monoclinic HfO2 [P21/c, No. 14], complex formed by nitrogen substituting for oxygen and an oxygen vacancy, charge 0, spin 1/2, on the O site with 4 Hf at a mean 2.20 Å and the O site with 3 Hf at a mean 2.08 Å, about C1 symmetry, nucleus: Hf with 7 O at 2.05 to 2.25 Å, 3.37 Å from the atom with the most spin; PBEsol on HSE06 geometries (remark: hardly checked against measurements for such a metal; the orbital term is left out, and may be large; the isotropic part lacks core polarization); isotropic ¹⁷⁷Hf hyperfine coupling a: 19.1 MHz; axial ¹⁷⁷Hf hyperfine coupling b (A∥ = a + 2b): 0.45 MHz